DFT results

## MgNb₂Rh₃(110) [P4/mmm, no. 123], 8.2 Å thin film
DFT-PBEsol results
electron work function: 4.5 eV